Calculated properties

crystal & system & functional & remark & result \\
\hline
CH3CO adsorbed on Co/Si-terminated CoSi2(110) & - & optB88-vdW//rev-vdW-DF2 & the same calculation in rev-vdW-DF2 missed its lab check & ΔE_form with CH4, H2O and H2 gases as the energy reference 1.35 eV \\
gaseous HfH3 & name: hafnium trihydride & B2GP-PLYP-D3(BJ)//ωB97X-D3(BJ) & not checked against measurements; a ground state's spin is unsure & adiabatic electron affinity (EA_a) 0.49 eV; vertical electron detachment energy of the anion 0.47 eV \\
Si (silicon) & silver substitutional paired with interstitial hydrogen, net spin 2 μB at charge 0 and 1 μB at charge -1 & HSE06 hybrid DFT & the spin is unsure; from an extrapolated curve; such barriers missed their lab check, and real ones can be far lower & classical barrier to electron trapping by the defect in charge state 0, from configuration-coordinate curves 0.19 eV \\
cyclo[CH(SiCl3)CHCHCHCH] adsorbed on Si-terminated C54-TiSi2(111) & - & detailed balance with unit sticking on optB88-vdW//rev-vdW-DF2 & the same calculation in rev-vdW-DF2 missed its lab check on binding energies & log10(k_des/s⁻¹) at 200 °C 9.9; log10(k_des/s⁻¹) at 300 °C 11.5; log10(k_des/s⁻¹) at 400 °C 12.5 \\